Computed values

PET-OMat-S (machine-learned potential) gives Cu2ScAlSe4 (I-42m) (remark: without LO-TO splitting) a highest-frequency Γ mode without LO–TO splitting of 336 cm-1. r2SCAN predicts that SrZn2Ag3 (P6/mmm) (on the lattice of SrMg2Ag3) has an electrical resistivity at 300 K of 14.9 micro-ohm cm. MACE-MPA-0 (machine-learned potential) predicts that Ru2Al3 (P-3m1) has a lowest zone-center optical phonon frequency (negative if imaginary) of 111.9 cm-1. PBEsol predicts that ZnTiF6 (R-3) has a lowest zone-center optical phonon frequency (negative if imaginary) of 63.26 cm-1. PBEsol gives Si4C3Ge (P-43m) (at 8 GPa) an electronic density of states near the Fermi level (within about 0.2 eV) of 0.150 states/eV per atom. vdW-DF-cx predicts that hcp iron (P63/mmc) has an electronic density of states near the Fermi level (within about 0.2 eV) of 1.180 states/eV per atom and an average vF of 3.678 10⁵ m/s. PET-OMAD-S (machine-learned potential) predicts that CdBiP (I212121) has an enthalpy of formation of 0.08 eV atom⁻¹. r2SCAN gives CsScS2 (P-3m1) a mass per unit volume of 3.827 g/cm3, a mean nearest-neighbour distance of 2.843 angstrom, a lattice parameter a of 3.868 angstrom, a lattice parameter c of 8.103 angstrom and an average nearest-neighbor distance at the 6-coordinate Cs site of 3.469 angstrom. Stillinger-Weber (force field) gives Cd7S2Te5 (R3m) (remark: without LO-TO splitting) a highest-frequency Γ mode without LO–TO splitting of 336 cm-1. HSE06 predicts that NaHgSbS4 (I-4) (on the lattice of NaHgPS4) has a calculated VBM–CBM gap of 2.68 eV. mBEEF predicts that Nb2Mn3Sn (R-3m) has a magnetic moment of 0.96 μB per atom. optPBE-vdW predicts that Hf3Zn (P4/mmm) has a calculated VBM–CBM gap of 0.00 eV. PET-OMAD-S (machine-learned potential) gives Pt2Ge2TeS (P21) a lowest zone-center optical phonon frequency (negative if imaginary) of 84.47 cm-1. SevenNet-l3i5 (machine-learned potential) gives ScCoH6 (R-3m) a modulus of rigidity (Hill average) of 25.68 GPa, a Young's modulus E in the Hill approximation of 71.96 GPa, a second-order elastic constant C11 of 180.4 GPa, a second-order elastic constant C12 of 104.8 GPa, a second-order elastic constant C13 of 93.62 GPa and a second-order elastic constant C33 of 151.6 GPa. LDA predicts that Sr3GeO (Imma) (remark: doubtful: it includes the strain energy of another functional's geometry) has an enthalpy of formation of -1.63 eV atom⁻¹. PBEsol gives PbN3Cl (P21/m) (+0.8% uniaxial strain along [001]) a static k value of 35.9.